## hexagonal close-packed zirconium
optB88-vdW results
basal-plane ρλ: 15.49 10⁻¹⁶ Ω m²
ρλ along the c-axis: 10.78 10⁻¹⁶ Ω m²

## Sc3Zn2Al [P-3m1, no. 164]
PET-MAD-S 1.6 (machine-learned potential) results
bulk modulus K: 73 GPa